Relaxed structures from a DFT study of interstitial N near the interface of amorphous SiO2 on amorphous InGaZnO4

They can include metastable forms and reference structures, such as a clean host or a free molecule. Learned potentials proposed many of the starting structures, and made any amorphous part.

A periodic cell (Ga20In20NO150Si35Zn20, charge +1), relaxed in r2SCAN:
246
Lattice="11 0 0 0 11 0 0 0 26.3236" pbc="T T T"
O 1.704 7.673 0.211
O 7.693 9.904 0.211
Si 9.378 9.902 0.189
O 6.943 1.861 0.304
O 4.833 3.619 0.47
O 9.878 0.343 0.628
Ga 6.404 0.171 0.73
Zn 9.018 2.002 0.667
O 2.175 2.671 0.729
O 2.321 10.703 0.665
In 5.424 5.748 0.769
O 6.739 7.316 1.1
O 9.589 5.817 1.159
O 9.883 8.694 1.191
N 0.02 5.956 1.278
Ga 0.512 7.888 1.843
Zn 3.521 3.516 1.925
In 1.691 0.981 2.125
O 8.845 3.15 2.214
O 0.496 5.053 2.282
In 8.452 7.341 2.278
O 4.325 5.329 2.536
O 6.166 10.958 2.508
O 2.017 8.053 2.904
Ga 10.399 3.667 2.975
O 5.839 2.889 3.201
Zn 5.013 9.47 3.171
O 0.592 10.437 3.192
O 3.46 10.652 3.233
O 0.38 2.181 3.304
O 3.076 2.369 3.424
O 10.344 7.336 3.384
Zn 7.685 2.465 3.56
Zn 3.412 6.842 3.557
Ga 5.586 4.62 3.79
O 7.089 5.71 3.904
O 7.902 8.609 3.881
Ga 2.072 9.633 3.917
In 4.841 1.161 3.96
Zn 7.386 10.424 4.074
O 4.915 7.907 4.215
Zn 0.458 5.969 4.319
O 8.516 0.905 4.424
In 10.688 0.702 4.699
O 10.157 4.468 4.673
O 2.286 6.063 4.914
Zn 6.661 7.414 5.032
In 9.711 8.383 5.044
O 5.708 10.572 5.065
Ga 2.542 2.295 5.228
O 1.737 0.702 5.448
O 4.776 4.7 5.441
O 7.226 3.174 5.582
In 8.265 5.005 5.596
O 2.571 9.033 5.611
O 4.294 1.995 5.918
O 10.688 9.922 5.895
Zn 4.677 9.151 6.013
O 8.472 7.024 6.079
O 0.1 7.054 6.148
O 1.867 3.639 6.322
Ga 3.146 5.073 6.275
O 10.178 1.889 6.426
In 8.07 1.412 6.528
Zn 10.858 3.7 6.479
Ga 1.811 7.615 6.54
Ga 5.567 3.488 6.71
O 6.072 7.945 6.959
O 8.129 10.414 7.142
In 1.882 10.556 7.203
O 9.434 4.824 7.41
O 2.974 6.48 7.423
O 6.137 1.776 7.626
O 6.617 4.91 7.609
Ga 9.944 6.699 7.616
O 4.12 10.149 7.616
Ga 4.469 0.953 7.656
Zn 9.975 9.924 7.739
Ga 7.437 8.854 7.838
O 4.017 3.98 7.9
O 2.712 1.326 8.155
O 1.53 8.678 8.166
Ga 2.4 3.092 8.434
Zn 5.644 6.585 8.393
O 9.151 8.217 8.378
Zn 10.396 1.73 8.511
O 8.496 2.257 8.519
O 0.289 0.044 8.56
Ga 7.923 4.059 8.681
O 0.558 3.34 8.75
O 0.327 6.239 8.835
In 2.274 7.014 9.407
Ga 6.706 1.493 9.474
O 4.34 7.639 9.495
O 6.799 9.231 9.536
O 4.948 0.747 9.699
Ga 10.755 4.736 9.69
In 4.699 9.631 9.748
O 6.575 3.334 9.932
Zn 4.796 4.13 9.867
O 8.924 4.911 9.997
Zn 0.908 9.681 10.025
O 3.099 3.064 10.238
O 6.287 6.147 10.419
O 3.467 5.581 10.578
O 7.636 0.718 10.842
O 2.813 10.139 10.759
In 8.327 9.634 10.898
O 10.28 10.332 10.904
In 3.103 1.153 10.981
O 1.381 8.023 11.1
O 0.53 4.995 11.343
Ga 7.911 5.874 11.267
Ga 4.77 6.75 11.321
O 9.765 2.511 11.423
Zn 2.354 4.293 11.54
O 8.951 7.333 11.672
Ga 10.566 0.893 11.876
In 7.745 2.654 11.853
O 1.256 1.625 11.981
O 4.768 8.527 12.02
O 5.708 2.511 12.344
In 0.144 6.927 12.37
Zn 10.575 3.839 12.616
O 7.59 4.646 12.6
In 2.706 8.95 12.736
O 7.584 9.507 12.838
O 3.597 1.116 13.05
O 4.577 5.737 13.059
O 2.198 6.883 13.397
O 9.925 0.07 13.464
Si 5.102 1.541 13.53
O 2.465 4.185 13.466
Ga 5.769 9.206 13.514
O 10.23 5.508 13.639
Zn 8.528 7.931 13.562
O 5.931 0.146 13.664
O 10.423 8.407 13.72
O 1.381 10.19 13.745
Zn 7.91 0.208 13.816
In 5.944 4.231 13.909
Si 3.132 5.641 13.894
In 1.912 2.05 14.008
O 8.225 2.12 14.037
O 10.866 2.701 14.149
Si 10.86 9.902 14.168
O 6.652 7.739 14.363
O 4.098 9.2 14.496
O 5.076 2.542 14.773
Si 9.482 2.568 14.997
Si 9.778 5.476 15.193
O 8.672 6.669 15.408
O 6.382 5.301 15.543
O 3.479 5.651 15.474
O 9.119 4.049 15.561
Si 7.019 6.738 15.604
O 10.449 10.045 15.743
O 2.107 2.03 15.99
O 0.071 5.73 16.114
Si 4.085 9.678 16.064
O 9.752 1.568 16.235
O 5.436 10.545 16.256
O 7.954 10.758 16.413
O 2.785 10.529 16.463
Si 9.555 0.022 16.664
Si 3.648 5.117 17.001
O 6.671 7.44 17.012
Si 2.51 0.997 17.13
O 4.445 3.737 17.06
O 4.222 8.448 17.09
Si 6.566 0.165 17.202
O 6.362 1.764 17.331
O 2.142 4.962 17.599
Si 0.639 5.546 17.604
Si 5.024 2.507 17.901
Si 5.288 7.507 17.856
O 3.844 1.403 17.98
O 4.506 6.106 17.964
O 1.332 0.876 18.233
O 9.945 10.78 18.205
O 0.647 7.03 18.266
O 10.667 4.573 18.466
O 6.549 10.527 18.691
Si 10.979 0.698 19.064
O 10.179 2.086 19.286
O 5.782 8.075 19.302
O 5.452 3.045 19.382
O 2.695 8.154 19.579
Si 10.425 3.603 19.731
Si 1.252 7.42 19.696
Si 5.968 9.598 19.87
O 3.197 4.003 20.291
O 4.462 9.987 20.349
O 0.324 0.037 20.493
O 1.472 6.069 20.549
O 0.262 8.411 20.503
Si 4.763 3.81 20.606
O 9.17 4.133 20.63
O 0.713 3.58 20.705
O 5.349 5.309 20.846
Si 3.437 8.846 20.849
Si 1.897 4.598 21.013
O 6.877 9.73 21.194
Si 0.704 9.73 21.349
O 4.169 7.653 21.705
O 2.284 9.59 21.707
O 4.923 2.945 21.975
Si 5.174 6.421 22
Si 8.818 3.895 22.182
O 7.501 3.001 22.343
O 6.654 6.959 22.311
O 2.158 4.705 22.608
Si 6.872 10.302 22.726
O 6.15 0.755 22.789
O 10.956 9.792 22.766
Si 6.121 2.354 22.882
O 10.059 3.173 22.938
O 9.075 7.974 22.854
O 8.585 5.316 22.985
O 8.444 10.546 23.103
Si 7.987 6.835 23.175
O 4.591 5.623 23.329
Si 9.555 9.428 23.438
Si 3.109 5.178 23.796
O 6.222 9.275 23.767
O 5.885 2.826 24.42
Si 10.626 3.383 24.432
O 2.481 6.556 24.488
O 0.929 2.485 24.71
O 10.817 5.013 24.682
O 7.714 6.884 24.793
O 3.028 3.993 24.907
O 3.079 9.326 24.913
O 9.788 9.361 25.036
O 3.248 1.199 25.06
Si 2.39 2.551 25.436
O 9.396 3.141 25.477
Si 2.952 7.825 25.505
In 8.815 5.229 25.584
In 6.34 8.458 25.61
Zn 0.942 5.986 25.823
Si 3.372 10.71 25.8
Si 6.147 3.134 25.974
O 4.448 7.34 26.016
O 6.979 4.537 26.18
O 4.96 10.432 26.214

A periodic cell (Ga20In20NO150Si35Zn20, charge +5), relaxed in r2SCAN:
246
Lattice="11 0 0 0 11 0 0 0 26.3236" pbc="T T T"
Si 9.358 9.951 0.101
O 7.682 9.908 0.198
O 6.914 1.848 0.312
O 1.589 7.729 0.31
O 9.88 0.377 0.547
O 4.836 3.638 0.484
Zn 8.963 2.003 0.604
Ga 6.386 0.162 0.744
O 2.264 10.611 0.71
O 2.231 2.645 0.754
In 5.47 5.751 0.804
O 9.745 5.655 1.058
O 6.853 7.293 1.055
O 9.938 8.778 1.142
O 0.8 5.073 1.178
N 10.675 4.988 1.636
Zn 3.59 3.504 1.962
Ga 0.69 8.584 1.956
In 1.777 1.002 2.119
O 8.756 3.05 2.239
In 8.563 7.46 2.159
O 6.189 10.928 2.533
O 4.386 5.334 2.555
O 2.188 8.177 2.975
Ga 10.249 3.471 3.114
Zn 4.997 9.456 3.124
O 0.635 10.265 3.089
O 5.79 2.867 3.202
O 10.514 7.299 3.183
O 0.358 2.073 3.304
O 3.496 10.711 3.25
O 3.051 2.366 3.45
Zn 7.598 2.355 3.575
Zn 3.471 6.849 3.551
Ga 5.591 4.599 3.821
O 7.995 8.569 3.846
In 4.871 1.151 4.017
O 7.098 5.659 3.971
Ga 2.173 9.726 4.067
Zn 7.389 10.359 4.085
O 4.967 7.937 4.235
O 8.534 0.845 4.433
Zn 0.49 5.985 4.358
O 10.202 4.484 4.643
In 10.663 0.613 4.706
O 2.324 5.791 4.674
Zn 6.713 7.378 5.005
In 9.786 8.281 4.951
O 5.771 10.589 5.133
Ga 2.538 2.235 5.24
O 1.752 0.586 5.387
O 4.789 4.658 5.476
O 7.22 3.099 5.582
In 8.234 4.943 5.641
O 2.64 9.017 5.705
O 10.72 9.832 5.839
O 4.273 1.943 5.962
O 8.567 6.968 6.044
O 0.175 7.017 6.105
Zn 4.769 9.135 6.051
Ga 3.115 5.041 6.189
O 10.198 1.844 6.423
O 1.877 3.566 6.36
In 8.061 1.367 6.543
Zn 10.883 3.66 6.518
Ga 1.798 7.673 6.642
Ga 5.558 3.461 6.747
O 6.148 7.905 6.963
O 8.167 10.396 7.179
In 1.952 10.556 7.257
O 9.468 4.772 7.402
O 2.934 6.434 7.351
O 6.666 4.864 7.609
Ga 9.948 6.66 7.572
Ga 4.503 0.926 7.702
O 6.152 1.764 7.668
Zn 10.008 9.871 7.693
O 4.161 10.123 7.655
O 4.046 3.963 7.938
Ga 7.474 8.836 7.874
O 2.736 1.303 8.21
O 1.535 8.682 8.228
Ga 2.423 3.09 8.438
Zn 5.679 6.552 8.386
O 9.191 8.179 8.363
Zn 10.408 1.701 8.516
O 8.515 2.212 8.548
O 0.295 0.007 8.554
Ga 7.934 4.012 8.714
O 0.57 3.306 8.767
O 0.348 6.213 8.79
In 2.284 6.959 9.409
Ga 6.737 1.458 9.51
O 4.341 7.601 9.466
O 6.833 9.208 9.574
O 4.985 0.706 9.749
Ga 10.759 4.727 9.667
In 4.723 9.587 9.789
Zn 4.815 4.111 9.873
O 6.6 3.293 9.983
O 8.93 4.917 9.994
Zn 0.896 9.645 10.026
O 3.116 3.05 10.255
O 6.263 6.093 10.409
O 3.443 5.568 10.584
O 2.796 10.108 10.753
O 7.665 0.702 10.919
In 3.086 1.124 10.942
O 10.286 10.323 10.893
In 8.349 9.558 10.959
O 1.359 8.008 11.085
O 0.511 4.99 11.335
Ga 7.898 5.875 11.254
Ga 4.758 6.729 11.316
O 9.78 2.507 11.427
Zn 2.338 4.272 11.532
O 8.896 7.362 11.687
Ga 10.566 0.877 11.884
In 7.763 2.662 11.898
O 1.25 1.616 11.966
O 4.772 8.519 12.003
O 5.714 2.534 12.411
In 0.152 6.924 12.386
Zn 10.578 3.849 12.615
O 7.595 4.658 12.606
In 2.695 8.954 12.739
O 7.59 9.496 12.93
O 3.587 1.078 13.025
O 4.556 5.728 13.046
O 9.882 0.054 13.448
O 2.187 6.886 13.385
Si 5.07 1.507 13.532
O 2.433 4.184 13.457
Ga 5.74 9.178 13.53
O 10.226 5.504 13.629
Zn 8.511 7.898 13.624
O 5.931 0.137 13.661
O 10.396 8.405 13.71
O 1.342 10.199 13.718
Zn 7.897 0.199 13.92
In 5.927 4.263 13.888
Si 3.109 5.636 13.893
In 1.905 2.052 13.979
O 8.202 2.119 14.057
O 10.84 2.693 14.122
Si 10.83 9.899 14.174
O 6.61 7.667 14.326
O 4.08 9.201 14.487
O 5.005 2.563 14.745
Si 9.469 2.578 15.009
Si 9.784 5.481 15.195
O 8.653 6.673 15.369
O 3.484 5.643 15.459
O 9.113 4.061 15.553
O 6.39 5.26 15.554
Si 6.999 6.713 15.613
O 10.416 10.045 15.74
O 2.145 2.039 15.958
O 0.068 5.757 16.103
Si 4.065 9.679 16.067
O 9.766 1.573 16.224
O 5.41 10.561 16.231
O 7.926 10.804 16.341
O 2.76 10.534 16.443
Si 9.53 0.033 16.663
O 4.449 3.741 17.042
Si 3.626 5.117 16.998
O 6.643 7.435 16.996
Si 2.487 0.992 17.128
O 4.21 8.449 17.081
Si 6.544 0.175 17.187
O 6.323 1.772 17.326
O 2.122 4.951 17.575
Si 0.632 5.578 17.605
Si 4.999 2.518 17.925
Si 5.267 7.51 17.867
O 3.805 1.421 17.976
O 4.486 6.106 17.955
O 1.26 0.904 18.162
O 0.667 7.065 18.24
O 9.882 10.812 18.208
O 10.639 4.623 18.457
O 6.564 10.512 18.654
Si 10.927 0.741 19.05
O 10.159 2.142 19.259
O 5.771 8.085 19.298
O 5.396 3.063 19.4
O 2.687 8.216 19.551
Si 10.391 3.658 19.724
Si 1.254 7.467 19.679
Si 5.964 9.615 19.856
O 3.129 3.983 20.343
O 4.46 10.031 20.31
O 0.312 0.094 20.465
O 1.484 6.12 20.535
O 0.254 8.46 20.473
Si 4.703 3.831 20.628
O 9.114 4.168 20.611
O 0.646 3.658 20.735
O 5.253 5.346 20.835
Si 3.416 8.913 20.826
Si 1.852 4.651 21.046
O 6.864 9.758 21.184
Si 0.69 9.781 21.318
O 4.12 7.718 21.698
O 2.268 9.668 21.679
O 4.913 2.992 22.001
Si 5.105 6.474 21.975
Si 8.794 3.911 22.157
O 6.605 7.002 22.218
O 7.507 2.991 22.366
O 2.101 4.801 22.651
O 10.923 9.84 22.728
Si 6.831 10.328 22.714
O 6.101 0.772 22.792
O 9.045 8.003 22.79
Si 6.106 2.369 22.884
O 10.062 3.262 22.94
O 8.51 5.344 22.979
Si 7.921 6.903 23.088
O 8.399 10.574 23.112
O 4.555 5.708 23.345
Si 9.524 9.457 23.381
O 6.176 9.289 23.749
Si 3.101 5.195 23.831
O 5.892 2.848 24.427
Si 10.639 3.426 24.431
O 2.479 6.543 24.634
O 10.751 5.082 24.713
O 7.633 6.929 24.717
O 0.933 2.547 24.751
O 3.084 3.955 24.881
O 3.049 9.286 24.975
O 9.761 9.335 24.985
O 3.206 1.157 25.109
In 8.659 5.179 25.281
Si 2.411 2.556 25.447
O 9.39 3.165 25.457
Si 2.928 7.818 25.635
In 6.298 8.481 25.586
Zn 0.752 6.286 25.68
Si 3.336 10.677 25.836
Si 6.129 3.129 25.981
O 6.994 4.518 26.223
O 4.42 7.376 26.185
O 4.921 10.408 26.28

A periodic cell (Ga20In20NO150Si35Zn20, charge +3), relaxed in HSE06:
246
Lattice="11 0 0 0 11 0 0 0 26.3236" pbc="T T T"
Si 9.336 9.933 0.075
O 7.663 9.891 0.19
O 6.897 1.841 0.286
O 1.602 7.739 0.314
O 9.849 0.37 0.461
O 4.84 3.647 0.464
Zn 8.949 2.001 0.582
Ga 6.37 0.157 0.74
O 2.254 2.636 0.737
O 2.28 10.65 0.683
In 5.482 5.746 0.822
O 9.741 5.646 1.041
O 6.893 7.256 1.006
O 9.93 8.785 1.127
O 0.776 5.079 1.155
N 10.657 4.976 1.595
Zn 3.602 3.492 1.967
Ga 0.669 8.584 1.996
In 1.802 0.993 2.13
In 8.559 7.488 2.15
O 8.746 3.029 2.223
O 4.391 5.323 2.545
O 6.18 10.932 2.517
O 2.173 8.183 2.993
Ga 10.238 3.45 3.097
O 0.637 10.265 3.058
O 0.324 2.036 3.242
O 5.761 2.857 3.195
O 10.499 7.31 3.165
Zn 4.994 9.468 3.214
O 3.473 10.713 3.238
O 3.026 2.354 3.448
Zn 7.582 2.364 3.575
Zn 3.453 6.846 3.571
Ga 5.575 4.585 3.836
O 7.988 8.579 3.815
In 4.852 1.145 4.005
O 7.083 5.624 3.96
Ga 2.153 9.743 4.089
Zn 7.389 10.371 4.096
O 4.969 7.886 4.234
O 8.521 0.855 4.424
Zn 0.48 5.975 4.373
O 10.189 4.483 4.592
In 10.65 0.624 4.697
O 2.317 5.766 4.665
In 9.759 8.265 4.944
Zn 6.711 7.357 5.009
O 5.704 10.514 5.049
Ga 2.545 2.202 5.265
O 1.745 0.551 5.356
O 4.769 4.637 5.477
O 7.218 3.097 5.562
In 8.237 4.929 5.626
O 2.629 9.001 5.706
O 10.696 9.825 5.768
O 4.288 1.922 5.926
O 8.544 6.951 5.978
O 0.165 7.028 6.09
Zn 4.752 9.104 6.094
Ga 3.098 5.025 6.197
O 1.866 3.559 6.316
O 10.2 1.852 6.377
In 8.091 1.403 6.557
Zn 10.888 3.646 6.556
Ga 1.784 7.67 6.664
Ga 5.555 3.468 6.762
O 6.162 7.916 6.978
O 8.161 10.407 7.107
In 1.943 10.547 7.269
O 9.478 4.8 7.352
O 2.907 6.416 7.352
O 6.673 4.868 7.578
Ga 9.96 6.653 7.569
Zn 10.011 9.882 7.647
Ga 4.487 0.93 7.711
O 6.142 1.766 7.651
O 4.145 10.131 7.661
O 4.021 3.942 7.925
Ga 7.473 8.881 7.873
O 2.712 1.33 8.08
O 1.533 8.679 8.223
O 9.186 8.184 8.277
Zn 5.72 6.594 8.44
O 0.286 0.009 8.504
O 8.527 2.258 8.501
Ga 2.412 3.073 8.466
Zn 10.4 1.696 8.574
O 0.561 3.326 8.745
Ga 7.918 4.025 8.712
O 0.359 6.212 8.777
In 2.288 6.978 9.436
Ga 6.66 1.501 9.519
O 4.33 7.63 9.474
O 6.834 9.261 9.559
O 4.923 0.733 9.717
Ga 10.769 4.743 9.686
In 4.71 9.607 9.818
O 6.572 3.335 9.931
Zn 4.777 4.09 9.895
O 8.937 4.945 9.946
Zn 0.891 9.677 10.093
O 3.081 3.019 10.258
O 6.305 6.17 10.409
O 3.485 5.561 10.577
O 7.632 0.747 10.841
O 2.817 10.144 10.792
O 10.272 10.407 10.892
In 8.322 9.713 10.964
In 3.107 1.142 11.086
O 1.382 7.999 11.098
O 0.532 5.007 11.331
Ga 7.931 5.876 11.258
Ga 4.783 6.733 11.334
O 9.765 2.514 11.439
Zn 2.347 4.287 11.55
O 8.962 7.327 11.682
In 7.756 2.622 11.916
Ga 10.58 0.918 11.95
O 1.269 1.64 12.039
O 4.777 8.524 12.011
O 5.711 2.499 12.327
In 0.143 6.937 12.391
Zn 10.566 3.858 12.623
O 7.586 4.636 12.568
In 2.713 8.93 12.774
O 7.593 9.524 12.876
O 3.605 1.162 13.119
O 4.59 5.737 13.054
O 2.218 6.883 13.387
O 9.923 0.055 13.491
Si 5.13 1.563 13.547
O 2.48 4.2 13.47
Ga 5.779 9.213 13.526
O 10.234 5.519 13.645
Zn 8.528 7.925 13.572
O 5.94 0.16 13.67
O 10.422 8.405 13.732
O 1.377 10.159 13.741
In 5.977 4.263 13.921
Si 3.149 5.649 13.899
Zn 7.907 0.191 13.983
In 1.924 2.112 14.06
O 8.248 2.123 14.055
O 10.871 2.714 14.148
Si 10.864 9.891 14.191
O 6.655 7.753 14.381
O 4.111 9.216 14.49
O 5.151 2.578 14.773
Si 9.499 2.588 15.011
Si 9.787 5.494 15.202
O 8.68 6.682 15.407
O 6.398 5.323 15.548
O 3.493 5.661 15.471
O 9.136 4.066 15.569
Si 7.032 6.757 15.622
O 10.446 10.046 15.763
O 2.091 2.03 16.027
O 0.081 5.762 16.11
Si 4.096 9.691 16.061
O 9.779 1.583 16.237
O 5.441 10.566 16.253
O 7.952 10.816 16.371
O 2.796 10.535 16.458
Si 9.561 0.044 16.668
Si 3.65 5.136 17.002
O 6.692 7.45 17.032
Si 2.505 0.986 17.149
O 4.423 3.745 17.064
O 4.245 8.455 17.069
Si 6.565 0.193 17.199
O 6.347 1.783 17.358
O 2.145 5.005 17.596
Si 0.646 5.594 17.6
Si 4.999 2.52 17.911
Si 5.298 7.519 17.853
O 3.834 1.406 17.991
O 4.516 6.121 17.956
O 1.333 0.828 18.25
O 9.909 10.822 18.216
O 0.65 7.075 18.256
O 10.666 4.634 18.465
O 6.583 10.528 18.671
Si 10.966 0.723 19.064
O 10.222 2.14 19.264
O 5.766 8.1 19.301
O 5.396 3.068 19.395
O 2.68 8.249 19.543
Si 10.413 3.658 19.712
Si 1.264 7.476 19.675
Si 5.969 9.623 19.848
O 4.473 10.043 20.326
O 3.123 3.953 20.384
O 0.263 0.078 20.51
O 1.537 6.136 20.528
O 0.266 8.445 20.499
Si 4.704 3.817 20.619
O 9.116 4.143 20.589
O 0.635 3.698 20.759
O 5.231 5.339 20.831
Si 3.42 8.93 20.814
Si 1.859 4.666 21.052
O 6.868 9.758 21.18
Si 0.693 9.772 21.332
O 4.114 7.723 21.682
O 2.276 9.68 21.677
O 4.939 2.98 21.991
Si 5.091 6.476 21.953
Si 8.803 3.9 22.135
O 6.595 6.989 22.196
O 7.529 2.971 22.36
O 2.089 4.835 22.658
Si 6.852 10.321 22.704
O 6.127 0.765 22.805
O 9.037 7.985 22.755
O 10.947 9.79 22.758
Si 6.125 2.36 22.875
O 10.068 3.271 22.933
O 8.505 5.333 22.946
Si 7.914 6.888 23.055
O 8.424 10.56 23.082
O 4.546 5.722 23.33
Si 9.525 9.426 23.364
O 6.215 9.282 23.745
Si 3.101 5.205 23.829
O 5.907 2.855 24.41
Si 10.637 3.449 24.423
O 10.733 5.102 24.705
O 2.492 6.542 24.653
O 7.631 6.91 24.679
O 0.931 2.577 24.751
O 3.09 3.953 24.859
O 3.053 9.283 24.973
O 9.717 9.28 24.97
O 3.193 1.161 25.064
In 8.645 5.177 25.259
Si 2.414 2.559 25.435
O 9.39 3.181 25.442
Si 2.939 7.824 25.649
In 6.309 8.464 25.57
Zn 0.75 6.311 25.667
Si 3.338 10.69 25.81
Si 6.127 3.131 25.966
O 6.992 4.516 26.204
O 4.435 7.379 26.185
O 4.922 10.431 26.232

A periodic cell (Ga20In20NO150Si35Zn20, charge +3), relaxed in HSE06:
246
Lattice="11 0 0 0 11 0 0 0 26.3236" pbc="T T T"
Si 9.338 9.933 0.067
O 7.665 9.893 0.19
O 6.91 1.851 0.295
O 1.619 7.733 0.313
O 9.853 0.371 0.442
O 4.827 3.63 0.473
Zn 8.973 2.015 0.574
Ga 6.379 0.166 0.746
O 2.217 2.672 0.748
O 2.285 10.667 0.689
In 5.47 5.749 0.824
O 6.879 7.264 1.004
N 10.812 5.442 1.074
O 9.568 5.528 1.099
O 9.931 8.781 1.116
O 0.352 4.728 1.913
Zn 3.583 3.504 1.971
Ga 0.659 8.583 2.015
In 1.814 0.99 2.148
O 8.821 3.014 2.231
In 8.533 7.522 2.156
O 4.389 5.319 2.548
O 6.186 10.929 2.522
O 2.171 8.174 2.996
Ga 10.306 3.431 3.115
O 0.637 10.25 3.067
O 5.794 2.854 3.198
O 10.481 7.312 3.158
Zn 5 9.47 3.223
O 3.475 10.712 3.245
O 0.364 2.001 3.305
O 3.048 2.354 3.453
Zn 7.62 2.378 3.57
Zn 3.455 6.844 3.585
Ga 5.581 4.578 3.837
O 7.984 8.589 3.832
In 4.866 1.15 4.006
O 7.083 5.625 3.961
Ga 2.159 9.736 4.097
Zn 7.391 10.381 4.115
O 4.974 7.883 4.234
O 8.53 0.857 4.435
Zn 0.479 5.966 4.36
O 10.197 4.468 4.612
In 10.654 0.604 4.726
O 2.316 5.776 4.683
Zn 6.709 7.35 5.022
In 9.758 8.255 4.953
O 5.701 10.513 5.054
Ga 2.546 2.187 5.268
O 1.759 0.53 5.369
O 4.769 4.629 5.476
O 7.226 3.097 5.571
In 8.25 4.923 5.618
O 2.639 8.983 5.708
O 10.705 9.806 5.783
O 4.292 1.916 5.929
O 8.54 6.944 5.982
O 0.162 7.014 6.092
Zn 4.751 9.1 6.099
Ga 3.1 5.014 6.204
O 1.867 3.548 6.315
O 10.205 1.841 6.399
In 8.093 1.402 6.567
Zn 10.889 3.642 6.559
Ga 1.785 7.653 6.66
Ga 5.56 3.467 6.766
O 6.161 7.915 6.984
O 8.167 10.401 7.109
In 1.95 10.533 7.281
O 9.473 4.793 7.361
O 2.907 6.404 7.361
O 6.667 4.867 7.589
Ga 9.96 6.644 7.575
Ga 4.489 0.928 7.714
O 6.144 1.763 7.656
Zn 10.017 9.87 7.66
O 4.149 10.128 7.668
O 4.02 3.935 7.926
Ga 7.474 8.879 7.877
O 2.714 1.323 8.087
O 1.532 8.665 8.221
O 9.184 8.175 8.282
Zn 5.719 6.589 8.445
O 0.291 -0.001 8.516
O 8.526 2.254 8.513
Ga 2.412 3.067 8.47
Zn 10.403 1.688 8.577
O 0.562 3.321 8.749
Ga 7.92 4.024 8.714
O 0.359 6.205 8.782
In 2.289 6.974 9.438
Ga 6.663 1.5 9.524
O 4.331 7.629 9.479
O 6.836 9.263 9.563
O 4.925 0.731 9.723
Ga 10.77 4.737 9.691
In 4.712 9.605 9.824
O 6.573 3.334 9.937
Zn 4.778 4.087 9.897
O 8.938 4.941 9.954
Zn 0.891 9.675 10.101
O 3.081 3.017 10.262
O 6.307 6.171 10.416
O 3.487 5.558 10.581
O 2.818 10.142 10.797
O 7.63 0.746 10.852
O 10.271 10.405 10.9
In 8.321 9.713 10.971
In 3.108 1.14 11.089
O 1.382 7.997 11.101
O 0.534 5.005 11.336
Ga 7.933 5.875 11.264
Ga 4.784 6.732 11.338
O 9.766 2.513 11.445
Zn 2.349 4.286 11.554
O 8.963 7.327 11.687
In 7.756 2.625 11.919
Ga 10.579 0.917 11.955
O 1.269 1.637 12.043
O 4.778 8.523 12.015
O 5.711 2.502 12.336
In 0.142 6.936 12.394
Zn 10.567 3.858 12.627
O 7.586 4.637 12.575
In 2.713 8.929 12.777
O 7.593 9.523 12.883
O 3.605 1.161 13.122
O 4.589 5.738 13.059
O 2.217 6.883 13.392
O 9.923 0.055 13.498
O 2.48 4.199 13.475
Ga 5.779 9.213 13.53
Si 5.13 1.563 13.553
O 10.232 5.519 13.647
Zn 8.528 7.924 13.577
O 5.94 0.16 13.674
O 10.422 8.404 13.738
O 1.377 10.157 13.746
In 5.975 4.261 13.925
Si 3.148 5.649 13.903
Zn 7.907 0.192 13.984
In 1.924 2.111 14.063
O 8.248 2.123 14.059
O 10.872 2.715 14.153
Si 10.864 9.89 14.197
O 6.653 7.752 14.387
O 4.11 9.217 14.493
O 5.149 2.576 14.78
Si 9.499 2.588 15.015
Si 9.787 5.494 15.204
O 8.678 6.681 15.411
O 3.491 5.661 15.475
O 9.138 4.066 15.574
O 6.397 5.321 15.553
Si 7.031 6.755 15.626
O 10.446 10.045 15.769
O 2.09 2.029 16.03
O 0.083 5.765 16.109
Si 4.095 9.692 16.063
O 9.78 1.583 16.24
O 5.439 10.569 16.255
O 7.951 10.817 16.372
O 2.793 10.533 16.461
Si 9.559 0.044 16.67
Si 3.648 5.137 17.006
O 6.692 7.448 17.037
O 4.42 3.745 17.071
O 4.246 8.456 17.071
Si 6.564 0.194 17.2
Si 2.502 0.985 17.152
O 6.345 1.784 17.363
O 2.142 5.006 17.601
Si 0.644 5.597 17.599
Si 4.996 2.518 17.915
Si 5.297 7.519 17.856
O 3.832 1.403 17.994
O 4.513 6.122 17.96
O 9.905 10.825 18.22
O 1.331 0.828 18.253
O 0.648 7.079 18.255
O 10.659 4.641 18.464
O 6.583 10.527 18.67
Si 10.963 0.727 19.065
O 10.221 2.146 19.264
O 5.763 8.101 19.305
O 5.391 3.062 19.402
O 2.676 8.26 19.538
Si 10.405 3.664 19.71
Si 1.263 7.483 19.672
Si 5.969 9.625 19.848
O 4.473 10.048 20.328
O 3.115 3.948 20.383
O 0.256 0.084 20.513
O 1.543 6.144 20.527
O 0.264 8.449 20.498
Si 4.696 3.815 20.621
O 9.102 4.146 20.582
O 0.624 3.713 20.761
O 5.22 5.339 20.826
Si 3.416 8.936 20.811
Si 1.855 4.672 21.05
O 6.87 9.764 21.178
Si 0.69 9.777 21.33
O 4.104 7.725 21.679
O 2.273 9.687 21.676
Si 5.084 6.48 21.944
O 4.929 2.987 21.999
Si 8.791 3.908 22.128
O 6.588 6.999 22.175
O 7.518 2.979 22.363
O 2.088 4.839 22.657
O 9.03 7.99 22.745
Si 6.848 10.327 22.701
O 6.122 0.77 22.801
O 10.944 9.791 22.757
Si 6.117 2.364 22.879
O 10.06 3.283 22.924
O 8.491 5.342 22.938
Si 7.902 6.897 23.041
O 8.421 10.565 23.085
O 4.548 5.726 23.325
Si 9.52 9.429 23.359
O 6.208 9.288 23.74
Si 3.101 5.219 23.824
O 5.899 2.849 24.418
Si 10.624 3.472 24.413
O 2.494 6.572 24.626
O 0.921 2.608 24.749
O 10.716 5.127 24.69
O 7.611 6.923 24.664
O 3.078 3.985 24.875
O 3.056 9.306 24.978
O 9.714 9.269 24.964
O 3.183 1.191 25.08
In 8.614 5.193 25.254
Si 2.399 2.588 25.448
O 9.375 3.203 25.428
Zn 0.744 6.362 25.609
Si 2.946 7.841 25.643
In 6.304 8.474 25.567
Si 3.341 10.714 25.815
Si 6.117 3.127 25.974
O 6.967 4.523 26.204
O 4.439 7.384 26.173
O 4.926 10.457 26.229
